rev-vdW-DF2 predicts that the reaction Cu(dmap)2* → Cu(CH3N(CH3)CH2C(CH3)O)(dmap)* + H* on Al-terminated θ-CuAl2(001) precovered with 2.7 C2H5 per nm² (1.83 nm² cell, dmap: 1-dimethylamino-2-propoxide) (remark: further bonds break past the saddle) has a C-H distance in the transition state (breaking bond) of 1.97 Å, a magnitude of the transition state's imaginary frequency (rigid slab) of 427 cm-1, a net Bader charge on the adsorbate in the transition state of -2.72 e and a zero-point correction to the forward barrier of -0.20 eV.